Calculated properties

- amorphous Al2O3 surface bearing 7.2 OH groups per nm², reaction O-H* + MoO2(acac)2 → O-MoO2(acac)* + Hacac (MoO2(acac)2 = bis(acetylacetonato)dioxomolybdenum) at a full inhibitor layer of (dimethylamino)trimethylsilane (bound by SiMe3(NMe2) + H* → SiC3H9* + C2H7N; 2.7 per nm²), simulation cell cross-section 1.11 nm²: rev-vdW-DF2//r2SCAN+rVV10 (remark: not checked against measurements; from a constrained structure, not a true saddle; one patch of a glass that a learned potential made; the slab has a lower form; the true top may be higher) E_TS relative to the separated reactants 0.61 eV, activation barrier relative to the adsorbed state 1.37 eV
- amorphous HfO2 surface bearing 6.7 OH groups per nm², reaction Si2H6 → SiH2(SiH3)* + H*, simulation cell cross-section 1.19 nm²: ωB97M-V//r2SCAN+rVV10 (remark: r2SCAN+rVV10 missed its lab check on barriers; a lower path may exist; one patch of a glass that a learned potential made; other bonds change too; the saddle may be that of another motion) activation barrier relative to the adsorbed state 1.14 eV, E_TS relative to the separated reactants 0.47 eV
- unpassivated (010)-oriented NiSi (Pnma axes, with b the smallest lattice constant), reaction [C4H9S]* + MoCl5 → Cl* + [C4H9S]MoCl4 at a full inhibitor layer of butanethiol (bound by BuSH → C4H9S* + H*; 4.4 per nm²), in-plane cell area 1.13 nm², pressure of the gas 10 Pa: transition-state theory on rev-vdW-DF2//r2SCAN+rVV10 (remark: not checked against measurements; each molecule is taken to wait as the bound ion; from a constrained structure, not a true saddle; the adsorbed precursor is ionized, so this holds only at about one per cell; the products lie above the transition state; the slab has a lower form; with estimated vibrations) Arrhenius activation energy for reaction from the adsorbed state (400 °C) 1.35 eV, log10 of the forward rate constant from the adsorbed state (s⁻¹) at 400 °C 2.4
- clean TiN(100), reaction Co(CO)3(NO) → O* + C3CoNO3* at a full inhibitor layer of aniline (bound by aniline → C6H6N* + ½ H2; 4.5 per nm²), less one molecule per cell,, simulation cell cross-section 1.78 nm²: r2SCAN+rVV10 (remark: not checked against measurements; the top may be a constrained point on the way into the layer) E_TS relative to the separated reactants -0.29 eV, ΔE_TS, inhibited minus uninhibited surface, each at its best site 1.66 eV
- pristine Cu(110), tricarbonyl(trimethylenemethane)ruthenium adsorbed on a full inhibitor layer of (dimethylamino)trimethylsilane (bound by SiMe3(NMe2) → SiC5H14N* + ½ H2; 1.9 per nm²), less one molecule per cell,, simulation cell cross-section 1.08 nm²: r2SCAN+rVV10 minimum C(molecule)–Cu(surface) distance 1.96 Å, z-position of the precursor Ru relative to the top heavy atom of the undisturbed layer -2.6 Å, sum of the Bader net atomic charges over the adsorbed molecule -1.01 e
- w-CoO(0001) with a bridging OH density of 5.7 × 10¹⁴ cm⁻² (Co native oxide model), reaction O-[C6H11]* + MoO2Cl2 → O-MoOCl2(O[C6H11])* at a full inhibitor layer of 3-hexyne (bound by hexyne + H* → C6H11*; 2.8 per nm²), simulation cell cross-section 1.40 nm²: optB88-vdW//r2SCAN+rVV10 (remark: not checked against measurements; an unconfirmed saddle; its electronic state is in doubt; this method nearly closes the oxide's gap) E_TS relative to the separated reactants 0.46 eV, activation barrier relative to the adsorbed state 1.11 eV
- AlN(0001), with NH2 on three in four of the top Al atoms and NH3 on the rest, carrying the product of Mo(cht)(CO)3 → Mo(cht)(CO)2* + CO, H2 adsorbed, in-plane cell area 1.00 nm², pressure of the gas 10 Pa: transition-state theory on r2SCAN+rVV10 (remark: not checked against measurements; the polar slab has an unscreened field) lg θ_eq for molecular adsorption at 250 °C, with no reactions considered -7.2
- bare cubic TaN(100), distorted, tricarbonyl(1,3-cyclohexadiene)ruthenium adsorbed, in-plane cell area 1.54 nm², pressure of the gas 10 Pa: transition-state theory on rev-vdW-DF2//r2SCAN+rVV10 (remark: not checked against measurements; a structure isn't fully relaxed; its electronic state is in doubt; the ideal slab's distortion is peculiar to this cell) lg θ_eq for molecular adsorption at 250 °C, with no reactions considered 0.0
- amorphous WO3 surface bearing 4.1 OH groups per square nanometer, a model of the native oxide on W metal, reaction C5H13O3Si* + H2 → C5H14O3Si + H* at a full inhibitor layer of trimethoxy(propyl)silane (bound by Si(nPr)(OMe)3 + H* → SiC5H13O2* + CH4O; 2.0 per nm²), simulation cell cross-section 1.46 nm²: ωB97M-V//r2SCAN+rVV10 (remark: r2SCAN+rVV10 missed its lab check on layers' densities and losses; one patch of a glass that a learned potential made; the adsorbed and transition states count from slightly different forms of the surface; the reference surface relaxed to a lower form) activation barrier relative to the adsorbed state 2.27 eV
- pristine W(110), tetrakis(dimethylamido)hafnium adsorbed on a full inhibitor layer of (dimethylamino)dimethyl(octyl)silane (bound by SiMe2(nOct)(NMe2) → SiC11H26N* + CH3*; 1.3 per nm²), simulation cell cross-section 1.48 nm²: r2SCAN+rVV10 shortest H···H distance between the molecule and an inhibitor 2.05 Å, z-position of the precursor Hf relative to the top heavy atom of the undisturbed layer 0.7 Å, sum of the Bader net atomic charges over the adsorbed molecule 0.01 e
- methylated a-SiO2 (SiOCH model) with 2.8 Si-CH3 and 1.4 OH per nm², reaction Mo(PhEt)2 → Mo(PhEt)* + PhEt (Mo(PhEt)2 = bis(ethylbenzene)molybdenum), in-plane cell area 1.45 nm², pressure of the gas 10 Pa: transition-state theory on rev-vdW-DF2//r2SCAN+rVV10 (remark: this method missed its lab check on sticking probabilities; a higher saddle may lie on the way; a lower path may exist; an approximate top, which may be no true saddle; one patch of a glass that a learned potential made; the saddle covers only part of the step; the saddle may be that of another motion; the slab may have a lower form) log10 of the site-normalised net rate (s⁻¹) at 150 °C, parallel reactions not considered -22.1, log10 of the site-normalised net rate (s⁻¹) at 250 °C, parallel reactions not considered -17.8, log10 of the site-normalised net rate (s⁻¹) at 350 °C, parallel reactions not considered -15.0, log10 of the site-normalised net rate (s⁻¹) at 450 °C, parallel reactions not considered -13.1
- pristine Ru(0001), reaction Ru(EtCp)2 → C14H17Ru* + H* (by C-H scission; Ru(EtCp)2 = bis(ethylcyclopentadienyl)ruthenium) at a full inhibitor layer of 1,3-diisopropylimidazol-2-ylidene (bound by IiPr → C9H15N2* + ½ H2; 1.9 per nm²), in-plane cell area 1.57 nm², pressure of the gas 10 Pa: transition-state theory on r2SCAN+rVV10 (remark: not checked against measurements; assumes that the H is carried off; with estimated vibrations) log10 of the site-normalised net rate (s⁻¹) at 150 °C, parallel reactions not considered -5.4, log10 of the site-normalised net rate (s⁻¹) at 250 °C, parallel reactions not considered -4.7, log10 of the site-normalised net rate (s⁻¹) at 350 °C, parallel reactions not considered -4.1
- hydroxylated hexagonal La2O3(0001) slab with a surface OH concentration of 10.0 nm⁻², reaction O-H* + Hf(NMe2)4 → O-Hf(NMe2)3* + HNMe2 (Hf(NMe2)4 = tetrakis(dimethylamido)hafnium), simulation cell cross-section 1.20 nm²: rev-vdW-DF2//r2SCAN+rVV10 (remark: r2SCAN+rVV10 missed its lab check on barriers; a lower path may exist; other bonds change too; the slab has a lower form; the surface has many forms, and lower ones may exist) E_TS relative to the separated reactants -1.29 eV
- amorphous Si3N4 with 4.3 NH2 and 4.3 NH per 100 Å² of surface, reaction N-H* + HfCl4 → N-HfCl3* + HCl at a full inhibitor layer of (3-aminopropyl)triethoxysilane (bound by APTES → SiC9H22NO3* + H*; 1.7 per nm²), in-plane cell area 1.16 nm², pressure of the gas 10 Pa: transition-state theory on optB88-vdW//r2SCAN+rVV10 (remark: not checked against measurements; its edge-sharing tetrahedra may be unusually reactive; one patch of a glass that a learned potential made; other bonds change too; the reference layer relaxed to a lower form; the slab has a lower form; with estimated vibrations) log10(k_−1/s⁻¹) for the reverse step at 250 °C 9.2, Arrhenius activation energy for desorption of the gaseous product at 250 °C 0.80 eV, log10[k_des(product) (s⁻¹)] at 250 °C 8.0
- Ge(100)-(2×1), with one H on each dimer atom, reaction Ge-H* + MoF6 → Ge-MoF5* + HF, 1.28 nm² cell, gas at 10 Pa: transition-state theory on r2SCAN+rVV10 (remark: this method missed its lab check on sticking probabilities; an electron probably moves on adsorption; the path was followed in a higher electronic state; with estimated vibrations) log10 of the site-normalised net rate (s⁻¹) at 150 °C, parallel reactions not considered -9.9, log10 of the site-normalised net rate (s⁻¹) at 250 °C, parallel reactions not considered -8.0, log10 of the site-normalised net rate (s⁻¹) at 350 °C, parallel reactions not considered -6.6, log10 of the site-normalised net rate (s⁻¹) at 450 °C, parallel reactions not considered -5.6
- clean NiAl(110), reaction Ru(EtCp)2 → Ru(EtCp)* + EtCp* (Ru(EtCp)2 = bis(ethylcyclopentadienyl)ruthenium), simulation cell cross-section 0.92 nm²: optB88-vdW//r2SCAN+rVV10 (remark: r2SCAN+rVV10 missed its lab check on barriers; a lower path may exist; crowded by its periodic images) activation barrier relative to the adsorbed state 1.91 eV, E_TS relative to the separated reactants 0.82 eV
- dimerized (100) face of Si0.5Ge0.5 (2×1 reconstruction, every dimer atom singly H-terminated), reaction Ge-H* + MoOCl4 → Ge-MoOCl3* + HCl, in-plane cell area 1.22 nm², pressure of the gas 10 Pa: transition-state theory on HSE06-D3(BJ)//r2SCAN+rVV10 (remark: r2SCAN+rVV10 missed its lab check on sticking probabilities; an electron probably moves on adsorption; its electronic state is in doubt; one random arrangement of the alloy; with estimated vibrations) log10 of the site-normalised net rate (s⁻¹) at 150 °C, parallel reactions not considered 0.8, log10 of the site-normalised net rate (s⁻¹) at 250 °C, parallel reactions not considered 0.7, log10 of the site-normalised net rate (s⁻¹) at 350 °C, parallel reactions not considered 0.7, log10 of the site-normalised net rate (s⁻¹) at 450 °C, parallel reactions not considered 0.7
- pristine Mo(110), reaction C9H13O3Si* + H2 → SiPh(OMe)3 + H* at a full inhibitor layer of trimethoxy(phenyl)silane (bound by SiPh(OMe)3 → SiC9H13O3* + ½ H2; 1.3 per nm²), in-plane cell area 1.54 nm², pressure of the gas 10 Pa: transition-state theory on rev-vdW-DF2//r2SCAN+rVV10 (remark: r2SCAN+rVV10 missed its lab check on layers' densities and losses; a barrierless path may exist; the loss may only thin the layer) log10 of the site-normalised net rate (s⁻¹) at 150 °C, parallel reactions not considered -30.0, log10 of the site-normalised net rate (s⁻¹) at 250 °C, parallel reactions not considered -19.8, log10 of the site-normalised net rate (s⁻¹) at 350 °C, parallel reactions not considered -13.1, log10 of the site-normalised net rate (s⁻¹) at 450 °C, parallel reactions not considered -9.3
- pristine Co(0001), reaction C2H3O2* + H2 → AcOH + H* at a full inhibitor layer of acetic acid (bound by AcOH → C2H3O2* + ½ H2; 6.8 per nm²), simulation cell cross-section 1.47 nm²: r2SCAN+rVV10 (remark: this method missed its lab check on layers' densities and losses; includes a rearrangement of the surface) activation barrier relative to the adsorbed state 0.28 eV
- amorphous Ta2O5 with 4.7 OH per nm², dicarbonyl(methylcyclopentadienyl)(nitrosyl)molybdenum adsorbed, 1.27 nm² cell: r2SCAN+rVV10 (remark: one patch of a glass that a learned potential made; the slab has a lower form) shift in the slab cell's dipole moment caused by adsorption (positive end towards vacuum counted as positive) -0.49 e Å, ZPVE contribution to the adsorption energy 0.04 eV, entropy of adsorption in the harmonic approximation at 250 °C and 1 bar -211 J/(mol K)
- hydroxylated ZrO2(-111) in the monoclinic phase, with 4.5 bridging OH/nm², reaction O-H* + Mo(cht)(CO)3 → O-Mo(CO)3(cht·H)* (Mo(cht)(CO)3 = tricarbonyl(cycloheptatriene)molybdenum), simulation cell cross-section 1.33 nm²: r2SCAN+rVV10 (remark: this method missed its lab check on barriers; a lower, reacted state exists; includes a rearrangement of the surface) activation barrier relative to the adsorbed state 0.69 eV
- Cu2O(100) (5.6 bridging OH/nm², a model of copper's native oxide) after O-H* + MoO2Br2 → O-MoO2Br* + HBr, with its product in place, reaction MoO2Br* + H2 → MoHO2* + HBr, simulation cell cross-section 1.43 nm²: optB88-vdW//r2SCAN+rVV10 (remark: not checked against measurements) activation barrier relative to the adsorbed state 1.50 eV, E_TS relative to the separated reactants 1.39 eV, adsorbed-product state energy with respect to the isolated reactants 1.11 eV, reaction energy to the fully separated products, referenced to the separated reactants 1.47 eV, gaseous product desorption energy 0.35 eV
- clean Cu(110) vs. SiOCH modelled as methylated a-SiO2 with 2.8 Si-CH3/nm² and 1.4 OH/nm², initial uptake of bis(ethylcyclopentadienyl)ruthenium with no inhibitor, under 10 Pa of precursor: transition-state theory on optB88-vdW//r2SCAN+rVV10 (no better than guessing on published processes) (remark: r2SCAN+rVV10 missed its lab check on sticking probabilities; first steps on ideal surfaces, not a film's selectivity; one patch of a glass that a learned potential made; the limits are for a further step that takes 1 s or no time; the slab may have a lower form; this approach missed its lab check on selectivity; uptake on Cu(110) may be too high; uptake on SiOCH may be too high) lower bound on log10 of the ratio of uptake rates, Cu(110) to SiOCH, at 150 °C 11.9, maximum log10 ratio of uptake rates, Cu(110) over SiOCH, at 150 °C (upper bound) 15.6
- hydroxylated rutile SnO2(110), with 4.7 terminal OH and 4.7 bridging OH per nm², reaction O-H* + Ru(tmm)(CO)3 → O-Ru(CO)3(tmm·H)* (Ru(tmm)(CO)3 = tricarbonyl(trimethylenemethane)ruthenium), 1.29 nm² cell, gas at 10 Pa: transition-state theory on ωB97M-V//r2SCAN+rVV10 (remark: r2SCAN+rVV10 missed its lab check on sticking probabilities; a lower path may exist; other bonds change too; sensitive to the slab's thickness; the product can fall back, so it assumes a further step that takes 1 s) log10 of the site-normalised net rate (s⁻¹) at 150 °C, parallel reactions not considered -9.6, log10 of the site-normalised net rate (s⁻¹) at 250 °C, parallel reactions not considered -10.4, log10 of the site-normalised net rate (s⁻¹) at 350 °C, parallel reactions not considered -11.0, log10 of the site-normalised net rate (s⁻¹) at 450 °C, parallel reactions not considered -11.3